Calculations on HfFePtAl (space group F-43m) with DFT (PBEsol) yield a formation energy per atom of -0.7 eV per atom.
With DFT-LDA, we obtain for rhodium substituting for germanium (RhGe) in LiNbO3-type zinc metagermanate (space group R3c, #161) (12.5% Rh doping) a net magnetic moment of the simulation cell (spin only) of 1 μB and a largest local magnetic moment (spin contribution) of 0.506 μB.
Calculations on the (100) surface of CdHg4S2Se3 (space group Imm2) (6.4 Å film) with r2SCAN meta-GGA yield a VBM depth below vacuum of 5.6 eV.
Calculations on a neutral O vacancy in MgSnC2O6 (space group R-3) (40-atom cell) with HSE06 hybrid DFT yield a mean outward relaxation of the nearest neighbours around the defect of -0.145 Å and a largest displacement magnitude among host-lattice atoms of 0.480 Å.
Calculations on the (11-20) surface of SrMgPd2 (space group R-3m) (13.5 Å film) with PET-MAD-S 1.6 (machine-learned potential) yield an E_surf of 1.0 J/m².
With DFT (PBEsol), we obtain for intermetallic La3Y2 (space group R-3m, #166) an elastic modulus C33 of 69.94 GPa, an elastic modulus C44 of 16.72 GPa, a Poisson's ratio ν_H in the Hill approximation of 0.251, a longitudinal wave velocity of the polycrystalline aggregate of 3.134 km s⁻¹, a v_t (polycrystal) of 1.806 km s⁻¹ and an elastic Debye temperature θ_D of 186.5 K. In the lab, La0.60Y0.40 (alloy, dhcp, P63/mmc) shows a Debye temperature of 175 K.
With MS-PBEl, we obtain for β1-Cu3Al a N(E) within ~0.4 eV of E_F of 0.269 states/eV per atom.
With DFT (PBEsol), we obtain for Fe substituting for Ni in PtPd4Ni4 (space group I4/mmm) (1 in 12) a substitution energy of -0.6 eV.
Calculations on Mg3SSe2(100) (space group Immm, #71) (3.8 Å slab) with DFT-LDA (remark: doubtful: it includes the strain energy of another functional's geometry) yield an E_surf of 0.7 J/m².
Calculations on a neutral selenium antisite on the zinc site (SeZn) (site 1 of 5) in Cd2Zn5S6Se (space group R3m, #160) (42-atom supercell, elemental reference states) with SG4 yield an E_f of 3.2 eV.
Calculations on Zn substituting for Cu (site 4 of 4) in Co2PtCu4Al3 (space group P3m1) (1 in 12) with r2SCAN+rVV10 (remark: doubtful: it includes the strain energy of another functional's geometry) yield a substitution energy of -0.3 eV.
With SOGGA, we obtain for palladium platinum silicide (PdPtSi) (space group P4/nmm, #129) a volume per atom of 15 Å3/atom.